DFT results

Task: estimate the r²SCAN result for an O vacancy (charge +1; the missing O was bonded to 3 Ga; nearest metals Ga at 1.7 Å, Ga at 2.0 Å, Ga at 2.3 Å, Ga at 3.3 Å and Ga at 3.3 Å) in Ga₂O₃ (amorphous) (remark: not checked against measurements; a learned potential made the glass; this form is never the stable one in HSE06).
Answer: standard deviation of the whole ESR pattern from In, Ga and H hyperfine splittings 68.7 mT, standard deviation of the whole ESR pattern from In, Ga and H hyperfine splittings (without the nucleus that adds most) 26.9 mT and participation ratio of the spin (as a share of a cell of about 180 atoms) 0.042

Q: What does r²SCAN give for an O vacancy (charge +1; the missing O was bonded to 2 Ga and 1 Zn; nearest metals Ga at 1.8 Å, Zn at 2.1 Å, Ga at 2.7 Å, Zn at 3.1 Å and Zn at 3.6 Å) in amorphous InGaZnO4 of low density (5.24 g/cm³) (remark: not checked against measurements; a learned potential made the glass; this form is never the stable one in HSE06)?
A: The standard deviation of the whole ESR pattern from In, Ga and H hyperfine splittings is 108.6 mT, the standard deviation of the whole ESR pattern from In, Ga and H hyperfine splittings (without the nucleus that adds most) is 10.1 mT and the participation ratio of the spin (as a share of a cell of about 170 atoms) is 0.027.

Q: What does HSE06 on r²SCAN geometries give for an O vacancy (charge +1; the missing O was bonded to 1 In, 1 Ga and 2 Zn; nearest metals Ga at 1.7 Å, Zn at 2.2 Å, In at 2.4 Å, Zn at 2.9 Å and Ga at 3.2 Å) in amorphous In-Ga-Zn-O (In:Ga:Zn = 1:1:2) (remark: not checked against measurements; a learned potential made the glass; this form is never the stable one in HSE06)?
A: The standard deviation of the whole ESR pattern from In, Ga and H hyperfine splittings is 64.2 mT, the standard deviation of the whole ESR pattern from In, Ga and H hyperfine splittings (without the nucleus that adds most) is 9.2 mT and the participation ratio of the spin (as a share of a cell of about 160 atoms) is 0.038.

Q: What does r²SCAN give for an O vacancy holding one H (charge 0; as H on metal; the missing O was bonded to 3 Ga; nearest metals Ga at 1.7 Å, Ga at 2.0 Å, Ga at 2.1 Å, Ga at 3.4 Å and Ga at 3.6 Å) in amorphous In-Ga-Zn-O (In:Ga:Zn = 1:3:2) (remark: not checked against measurements; a learned potential made the glass; this form is never the stable one in HSE06)?
A: The standard deviation of the whole ESR pattern from In, Ga and H hyperfine splittings is 77.8 mT, the standard deviation of the whole ESR pattern from In, Ga and H hyperfine splittings (without the nucleus that adds most) is 34.1 mT and the participation ratio of the spin (as a share of a cell of about 170 atoms) is 0.043.

Q: What does r²SCAN give for an O vacancy (charge +1; the missing O was bonded to 3 Ga; nearest metals Ga at 1.9 Å, Ga at 2.3 Å, Zn at 2.8 Å, Ga at 3.0 Å and Zn at 3.4 Å) in amorphous Ga-Zn oxide (Ga:Zn = 1:1) (remark: not checked against measurements; a learned potential made the glass; this form is never the stable one in HSE06)?
A: The standard deviation of the whole ESR pattern from In, Ga and H hyperfine splittings is 112.2 mT, the standard deviation of the whole ESR pattern from In, Ga and H hyperfine splittings (without the nucleus that adds most) is 5.7 mT and the participation ratio of the spin (as a share of a cell of about 160 atoms) is 0.026.

Task: estimate the LAK on r²SCAN geometries result for an O vacancy (charge +1; the missing O was bonded to 1 In and 2 Ga; nearest metals Ga at 1.7 Å, In at 2.1 Å, Ga at 2.6 Å, Ga at 2.6 Å and Ga at 3.4 Å) in amorphous In-Ga-Zn-O (In:Ga:Zn = 2:3:1) (remark: not checked against measurements; a learned potential made the glass; this form is never the stable one in HSE06).
Answer: standard deviation of the whole ESR pattern from In, Ga and H hyperfine splittings 109.4 mT, standard deviation of the whole ESR pattern from In, Ga and H hyperfine splittings (without the nucleus that adds most) 27.4 mT and participation ratio of the spin (as a share of a cell of about 170 atoms) 0.031

Task: estimate the LAK on r²SCAN geometries result for an O vacancy holding one H (charge 0; as H on metal; the missing O was bonded to 2 Ga and 1 Zn; nearest metals Zn at 1.9 Å, Ga at 2.0 Å, Ga at 2.0 Å, Zn at 2.5 Å and Ga at 3.3 Å) in amorphous gallium zinc oxide with an atomic Ga:Zn ratio of 1:2 (remark: not checked against measurements; a learned potential made the glass; it may ionize in a larger cell; this form is never the stable one in HSE06).
Answer: standard deviation of the whole ESR pattern from In, Ga and H hyperfine splittings 99.5 mT, standard deviation of the whole ESR pattern from In, Ga and H hyperfine splittings (without the nucleus that adds most) 16.5 mT and participation ratio of the spin (as a share of a cell of about 160 atoms) 0.039

Q: What does LAK on r²SCAN geometries give for an O vacancy (charge +1; the missing O was bonded to 1 In, 2 Ga and 1 Zn; nearest metals Ga at 1.8 Å, Zn at 2.3 Å, Ga at 2.4 Å, In at 2.5 Å and Ga at 3.6 Å) in amorphous In-Ga-Zn oxide (In:Ga:Zn = 1:2:1) (remark: not checked against measurements; a learned potential made the glass; this form is never the stable one in HSE06)?
A: The standard deviation of the whole ESR pattern from In, Ga and H hyperfine splittings is 86.1 mT, the standard deviation of the whole ESR pattern from In, Ga and H hyperfine splittings (without the nucleus that adds most) is 7.8 mT and the participation ratio of the spin (as a share of a cell of about 170 atoms) is 0.035.

Task: estimate the LAK on r²SCAN geometries result for interstitial H (charge 0; as H on metal; nearest metals Ga at 2.1 Å, Ga at 2.1 Å, Ga at 2.6 Å, Ga at 3.0 Å and Ga at 3.1 Å) in amorphous indium gallium oxide with an atomic In:Ga ratio of 1:5 (remark: not checked against measurements; a learned potential made the glass; this form is never the stable one in HSE06).
Answer: standard deviation of the whole ESR pattern from In, Ga and H hyperfine splittings 22.8 mT, standard deviation of the whole ESR pattern from In, Ga and H hyperfine splittings (without the nucleus that adds most) 7.7 mT and participation ratio of the spin (as a share of a cell of about 180 atoms) 0.022

Task: estimate the HSE06 on r²SCAN geometries result for an O vacancy (charge +1; the missing O was bonded to 3 Ga; nearest metals Ga at 1.8 Å, Ga at 2.0 Å, Ga at 2.5 Å, In at 3.4 Å and Ga at 3.9 Å) in amorphous indium gallium oxide with an atomic In:Ga ratio of 1:1 (remark: not checked against measurements; a learned potential made the glass; it may ionize in a larger cell; this form is never the stable one in HSE06).
Answer: standard deviation of the whole ESR pattern from In, Ga and H hyperfine splittings 131.0 mT, standard deviation of the whole ESR pattern from In, Ga and H hyperfine splittings (without the nucleus that adds most) 35.1 mT and participation ratio of the spin (as a share of a cell of about 180 atoms) 0.025

Q: What does r²SCAN give for interstitial H (charge 0; as H on metal; nearest metals In at 2.0 Å, In at 2.1 Å, Zn at 3.1 Å, In at 3.2 Å and In at 3.5 Å) in amorphous indium zinc oxide with an atomic In:Zn ratio of 5:1 (remark: not checked against measurements; a learned potential made the glass; the structure isn't a minimum in HSE06; this form is never the stable one in HSE06)?
A: The standard deviation of the whole ESR pattern from In, Ga and H hyperfine splittings is 48.8 mT, the standard deviation of the whole ESR pattern from In, Ga and H hyperfine splittings (without the nucleus that adds most) is 34.7 mT and the participation ratio of the spin (as a share of a cell of about 170 atoms) is 0.036.

Q: What does HSE06 on r²SCAN geometries give for an O vacancy (charge +1; the missing O was bonded to 3 In; nearest metals In at 2.0 Å, In at 2.1 Å, In at 2.5 Å, In at 3.4 Å and In at 3.7 Å) in In₂O₃ (amorphous) (remark: not checked against measurements; a learned potential made the glass; this form is never the stable one in HSE06)?
A: The standard deviation of the whole ESR pattern from In, Ga and H hyperfine splittings is 245.4 mT, the standard deviation of the whole ESR pattern from In, Ga and H hyperfine splittings (without the nucleus that adds most) is 120.8 mT and the participation ratio of the spin (as a share of a cell of about 180 atoms) is 0.047.